crystal & symmetry & theory & result \\
\hline
Zn6Ag2Pd & P-62m, No. 189 & DFT-r2SCAN & wavelength (dip in reflectance) 500 nm; reflectance (dip in reflectance) 61 % \\
Au2CaGe2 & I4/mmm, No. 139 & DFT-r2SCAN & permittivity at 633 nm (ε1) -5.2; permittivity at 633 nm (ε2) 6.2 \\